Calculated properties

At the rev-vdW-DF2 level, solid Ga(C2H7N)H3 (SMILES of C2H7N: CNC) (molecular crystal in the C2/c structure, primitive cell of 4 formula units) (remark: this method missed its lab check on differences between like compounds; melting and decomposition are ignored; this method overstates metal-organics' vapor pressures, on average over tenfold; this functional's sublimation energies depend on the pseudopotentials) shows a decimal logarithm of the saturated vapour pressure in Pa at -25 °C of -0.2, a decimal logarithm of the saturated vapour pressure in Pa at 25 °C of 2.2, a decimal logarithm of the saturated vapour pressure in Pa at 75 °C of 4.0 and a T_sub(P_vap = 1 Torr) of 296 K. According to harmonic transition-state theory on optB88-vdW//rev-vdW-DF2, loss of one Cl atom from adsorbed Ti(CH3)Cl2 to the surface, forming Ti(CH3)Cl* and Cl*, on Si-terminated TiSi2 (C54) (111) (remark: the same calculation in rev-vdW-DF2 missed its lab check on barriers) has a base-10 logarithm of the per-site reverse rate constant in s⁻¹ at 300 °C and unit coverages of 10.9. According to r²SCAN+rVV10, the band of the symmetric Hf-Cl stretch of Cl bonded to Hf (one mode per cell) at the reacting site after the step O-H* + HfCl4 → O-HfCl3* + HCl on dried a-SiO2 surface (strained, exposed Si, 1.4 free OH nm⁻²) (1.5 nm² surface cell) (remark: such values missed their lab check in r2SCAN+rVV10; one small patch, and a learned potential made the glass; the product may have lower forms) has a harmonic frequency of 379 1/cm. At the r²SCAN-D4//ωB97X-D3(BJ) level, the electron-attachment-induced cleavage of vapor-phase GaHCl into neutral GaH and the atomic chlorine anion (remark: not checked against measurements) shows a thermochemical threshold at 0 K of -0.39 eV. At the PBE0-D3(BJ)/SMD//B3LYP-D4 with no outer waters and a literature proton hydration energy level, the aqueous equilibrium [Co(SO4)(H2O)5] ⇌ [Co(SO4)(OH)(H2O)4]⁻ + H⁺ (ligand, in any protonation state: sulfate) (remark: the same calculation in ωB97M-V/SMD missed its lab check; the method's mean absolute error on like measurements is 4.1 log units) shows a dissociation constant (pKa, 25 °C) of 13.3. At the rev-vdW-DF2 level, the molybdenum (111) surface with adsorbed CH3C (supercell area of 1.2 nm²) (remark: a forced packing, past saturation) shows a work function at a coverage of 11.6 per nm² of 3.19 eV and a mean Bader charge per adsorbate at 11.6 per nm² of -0.78 e. At the PBE0-D3(BJ)//ωB97X-D3(BJ) level, the gas-phase ligand-exchange reaction TiBr4 + AlI3 → TiBr3I + AlBrI2 (remark: not checked against measurements) shows a heat of reaction ΔH at 298 K of 1.9 kJ/mol. At the ωB97M-V//ωB97X-D3(BJ) level, gaseous Mo(CO) (name: carbonylmolybdenum) shows a septet electronic energy relative to the quintet of 0.21 eV. According to r²SCAN-D4//PBE0-D3(BJ), the gas-phase reaction PCl4 → PCl3 + Cl has a ΔH_diss(298 K) of the bond of 120.9 kJ/mol. At the LDA level, wurtzite AlN with B on 8.33% of the cation sites and La on 8.33% of the cation sites (stress-free, one quasi-random Al40B4La4N48 cell) (remark: the same calculation in r2SCAN+rVV10 missed its lab check) shows an optical dielectric constant normal to the c-axis of 5.19 and a high-frequency dielectric constant parallel to the c axis of 5.26. At the HSE06 on r²SCAN geometries level, an In atom (bonded to 6 O; 3.68 Å from the defect) at an O vacancy (charge +2; the missing O was bonded to 3 In and 1 Ga; nearest metals In at 1.7 Å, Ga at 2.5 Å, In at 2.5 Å, In at 2.6 Å and Zn at 3.0 Å) in amorphous InGaZnO4 of low density (5.53 g/cm³) (remark: such values missed their lab check, which had only other elements; a learned potential made the glass; includes a lasting rearrangement of the glass) shows a ¹¹⁵In quadrupolar coupling constant C_Q of 290 MHz. At the ωB97X-D3(BJ) level, gaseous Co2(CO)8 (name: dicobalt octacarbonyl) shows a Hirshfeld charge per Co atom of -0.07 e, a lowest CO ligand charge (Hirshfeld) of 0.01 e and a highest Hirshfeld charge on any carbonyl ligand of 0.02 e. At the r²SCAN+rVV10//rev-vdW-DF2 level, the conversion of adsorbed CoCl2 and adsorbed aluminum into adsorbed AlCl and adsorbed CoCl on Co(0001) (remark: this method puts whole depositions too far uphill) shows a ΔE_r (each adsorbed species calculated separately) of -0.74 eV. At the HSE06 level, the N–H complex (N_{i}–H_{i}) in m-hafnium(IV) oxide (lowest-energy configuration for each charge state) (remark: the pair may not be bound; not checked against measurements) shows a charge-state +3 relaxation volume, Fermi level pinned to the valence band edge of 7.9 Å³ and a charge-state +3 relaxation volume, Fermi level pinned to the conduction band edge of 8.1 Å³. At the r²SCAN+rVV10 level, a C atom (bonded to 3 H and C) of intact adsorbed BuSH on bare Rh(111) (coverage 1.01 per nm²) (remark: at best metastable, as a reacted form is lower) shows a shortest C-H bond distance of 1.09 Å, a longest C–H bond of 1.10 Å, a bond length d(C-C) of 1.52 Å and a z coordinate relative to the highest non-hydrogen atom of the slab without adsorbate of 3.4 Å. At the transition-state theory on HSE06-D3(BJ)//r²SCAN+rVV10 level, H2O adsorbed on a full inhibitor layer of butanethiol (bound by BuSH + OH* → C4H9S* + H2O; 2.7 per nm²) on a-TiO2 with an OH site density of 4.1 sites/nm² (1.46 nm² surface unit cell, gas-phase pressure of 10 Pa) (remark: r2SCAN+rVV10 missed its lab check on layers' densities and losses; one patch of a glass that a learned potential made) shows a log10 of the equilibrium site occupancy (fraction of sites) by the intact molecule at 250 °C, neglecting reactions of -5.2.